* Na3CmO4 (space group Fmmm): r2SCAN meta-GGA ΔEf -2.10 eV atom⁻¹
* Gd3GaN (space group Pm-3m): r2SCAN meta-GGA ΔEf -1.01 eV atom⁻¹
* NbPd3 (space group P63/mmc): r2SCAN meta-GGA ΔEf -0.41 eV atom⁻¹
* CaAlCmO4 (space group I4mm): r2SCAN meta-GGA ΔEf -3.40 eV atom⁻¹
* CeFe2Ge2 (space group I4/mmm): r2SCAN meta-GGA ΔEf -0.44 eV atom⁻¹
* Hf4IrSi (space group P4/mcc): r2SCAN meta-GGA ΔEf -0.71 eV atom⁻¹
* La5Ir2In2 (space group Cmce): r2SCAN meta-GGA ΔEf -0.65 eV atom⁻¹
* CaCoLa2Y (space group P4/mmm): r2SCAN meta-GGA ΔEf 0.03 eV atom⁻¹
* CaYCu2 (space group Fm-3m): r2SCAN meta-GGA ΔEf -0.09 eV atom⁻¹
* AgAl4Au3Ca2 (space group P-4m2): r2SCAN meta-GGA ΔEf -0.60 eV atom⁻¹
* B3IrNb (space group Cmcm): r2SCAN meta-GGA ΔEf -0.53 eV atom⁻¹
* AgSe6Te2Tl3 (space group C2/m): r²SCAN+rVV10 ΔEf -0.21 eV atom⁻¹
* Hf2MgZr (space group P4/mmm): r2SCAN meta-GGA ΔEf 0.08 eV atom⁻¹
* Al4Fe3Rh (space group P4/mmm): r2SCAN meta-GGA ΔEf -0.43 eV atom⁻¹
* ZrAgB (space group P-3m1): r2SCAN meta-GGA ΔEf -0.49 eV atom⁻¹
* CaCl12Mn5 (space group C2/m): r²SCAN+U+rVV10 ΔEf -1.81 eV atom⁻¹
* Mn3O10Zn (space group P1): r²SCAN+U+rVV10 ΔEf -1.37 eV atom⁻¹
* Co3MoNi12 (space group P4/mmm): r2SCAN meta-GGA ΔEf 0.03 eV atom⁻¹
* K3LiO8Se2 (space group P-3m1): r2SCAN meta-GGA ΔEf -1.53 eV atom⁻¹
* Bi2SbSn4 (space group R-3m): r²SCAN+rVV10 ΔEf 0.05 eV atom⁻¹
* Ba3Ni2Zn4 (space group C2/m): r2SCAN meta-GGA ΔEf -0.10 eV atom⁻¹
* Y2TaPd9 (space group P4/mmm): r2SCAN meta-GGA ΔEf -0.77 eV atom⁻¹
* Ag8Ba2Se7 (space group Pmn21): r2SCAN meta-GGA ΔEf -0.68 eV atom⁻¹
* Ca2LiP3Zn2 (space group P63/mmc): r2SCAN meta-GGA ΔEf -0.96 eV atom⁻¹
* Ca2Pt3ScSi4 (space group P-4m2): r2SCAN meta-GGA ΔEf -0.94 eV atom⁻¹
* GaGe4La2Ni3 (space group P-4m2): r2SCAN meta-GGA ΔEf -0.69 eV atom⁻¹
* Al3Co2La3 (space group C2/m): r2SCAN meta-GGA ΔEf -0.34 eV atom⁻¹
* C14H12Cl2N2 (space group P21/c): r²SCAN+rVV10 ΔEf -0.01 eV atom⁻¹
* AlGa2Hf (space group I-4m2): r2SCAN meta-GGA ΔEf -0.45 eV atom⁻¹
* B4Cr3W2 (space group P21/c): r2SCAN meta-GGA ΔEf -0.39 eV atom⁻¹
* Cs2LiMoCl6 (space group R-3m): r²SCAN+U+rVV10 ΔEf -1.95 eV atom⁻¹
* CuAuGa2 (space group Imm2): r2SCAN meta-GGA ΔEf -0.07 eV atom⁻¹